First-principles data

DFT-r2SCAN gives an extra F atom in amorphous Al60Ti40 (in one cell, at the most stable site, with nearby atoms Ti 2.00, Ti 2.03, Ti 2.06, Ti 2.08 Å away, without zero-point energy) (remark: not checked against measurements; a learned potential made the glass) a solution energy at the most stable site (per atom, from F2 gas) of -3.83 eV. optB88-vdW//rev-vdW-DF2 gives the surface reaction in which Ir(chd)* and O* give Ir(cyclo[CH2CHCHCHCHCH])* and OH* on an Ir(100) slab (chd: 1,3-cyclohexadiene) (remark: this method puts whole depositions too far uphill) a reaction energy (each species adsorbed separately) of -0.38 eV. r2SCAN on HSE06 geometries predicts that the B_{Mg}–Sc_{Mg} center in B1 MgO (charge -1, spin 1/2, about Cs symmetry, nucleus: O with 5 Mg at 1.96 to 2.06 Å, 2.73 Å from the atom with the most spin, mean of 2 alike) (remark: in a test radical the isotropic part was over 25% off the all-electron value) has an isotropic ¹⁷O hyperfine coupling a of -40.8 MHz and an axial ¹⁷O hyperfine coupling b (A∥ = a + 2b) of -4.73 MHz. HSE06 (relaxed in HSE06) gives H at an interstitial site in amorphous Sn-Zn oxide (Sn:Zn = 1:2 at. ratio) (154-atom supercell, sample 3, E_F at the CBM, referenced to ½H2) (remark: a learned potential made the glass; not checked against measurements) a formation energy at the most stable site (charge +1) of -0.96 eV and a formation energy at the most stable site (charge -1, counting only the hydride at -1) of 0.54 eV. DFT-PBEsol gives zinc blende Al0.67Sc0.33N with Zn on 2.08% of the cation sites and O on 2.08% of the anion sites (stress-free, one quasi-random Al31Sc16ZnN47O cell) (remark: the same calculation in HSE06 missed its lab check) a calculated band gap (counting any defect levels) of 2.6 eV. B3LYP-D4/C-PCM predicts that the intermediate in the aqueous cleavage of the Al-As bond of Al(OH)2(H2O)-AsH2 (a cluster model of AlAs) by HBr (3 further explicit waters, etchant at 1 mol/L, its parts already together, direct path with no adduct; at this point: with the bond whole and no new group other than water on the metal) has a Al-As distance (bond to the leaving group) of 2.934 Å. rev-vdW-DF2 gives subsurface interstitial Si under the Ru(10-11) surface (1.5 Si atoms/nm², most stable site 2.15 to 4.3 Å deep) (remark: this method missed its lab check on pure metals; metastable, as a structure with a displaced host atom lies over 1 eV lower) an absorption energy (Si taken from solid Si, negative if exothermic) of 4.31 eV and an energy relative to Si on the surface of 6.12 eV. r2SCAN+rVV10 gives Nb_3 on clean Ti-terminated TiN(111) (lowest-energy geometry found, no chemical reaction with the support) (remark: this method missed its lab check; the program warned about an electronic state; the slab's magnetism may be an artefact) a binding energy per atom against isolated adatoms (positive if bound) of 0.44 eV and an energy to detach one atom as an isolated adatom of 0.57 eV.